Calculated properties

formula  case  functional  remark  +4/+3 CTL referenced to the 4H-SiC VBM [eV]
a Si vacancy with added 2 H near the interface of nitrided SiO2 on 4H-SiC(11-20)  2.2 Å into the 4H-SiC from interface 1  DFT-HSE06  one site in one model; a metastable level; the passivant doesn't stay bonded at the defect; the defect moves or rebonds away from this site; includes a wider rearrangement of the stack; its rebonding leaves an atom further out short of a bond; its depth differs with its charge; this method missed its lab check  0.65